First-principles data

r2SCAN+D3(BJ) gives a substitutional Sc impurity at the Ti site (Sc_Ti) in TiSnSSe3 [Pm, no. 6] (doped with 25% scandium) a unit-cell edge length a of 5.931 Å, a lattice parameter b of 3.679 Å, a lattice parameter c of 6.542 Å, an average of the 6 shortest interatomic distances from the doping site of 2.669 Å and a ΔV_atom/V_atom of 0.254 %. DFT-PBE predicts that Al2SbAs [P-4m2, no. 115] has a unit-cell edge length a of 4.226 Å and a lattice parameter c of 5.980 Å. DFT-PBEsol gives a substitutional Ga impurity at the Si site (Ga_Si) (site 4 of 4) in SnSi2Ge3 [P1, no. 1] (substitution level 1/12) a unit-cell edge length a of 4.034 Å, a lattice parameter b of 8.128 Å, a lattice parameter c of 9.085 Å, an average of the 4 shortest interatomic distances from the doping site of 2.474 Å and a ΔV_atom/V_atom of 0.129 %. DFT-PBE gives SnSi5C6 [P3m1] a unit-cell edge length a of 3.178 Å and a lattice parameter c of 15.67 Å. DFT-r2SCAN predicts that a substitutional Zr impurity at the Sc site (Zr_Sc) in NaScO2 [I4_1/amd, no. 141] (substitution level 1/8) has a unit-cell edge length a of 4.420 Å, a lattice parameter c of 9.344 Å, an average of the 6 shortest interatomic distances from the doping site of 2.163 Å and a ΔV_atom/V_atom of 0.918 %. DFT (LDA) gives a substitutional vanadium impurity at the Hf site (site 1 of 3) in Hf3TaNb2N6 [P3m1, no. 156] (substitution level 1/12) a unit-cell edge length a of 2.998 Å, a lattice parameter c of 16.29 Å, an average of the 6 shortest interatomic distances from the doping site of 2.153 Å and a ΔV_atom/V_atom of -1.064 %. DFT-PBEsol gives BaSnHf2O6 [Pmm2] a unit-cell edge length a of 4.134 Å, a lattice parameter b of 8.261 Å, a lattice parameter c of 4.154 Å, a crystallographic density D_x of 8.299 g/cm3, a mean nearest-neighbour (NN) spacing of 2.154 Å and an average distance from Hf to its 6 nearest neighbors of 2.080 Å. DFT-PBE gives a substitutional Cl impurity at the O site (Cl_O) (4-fold site) in SRO [Imma, no. 74] (doped with 8.33% chlorine) a unit-cell edge length a of 5.722 Å, a lattice parameter b of 7.956 Å, a lattice parameter c of 5.803 Å, an average of the 2 shortest interatomic distances from the doping site of 2.340 Å and a ΔV_atom/V_atom of 5.888 %.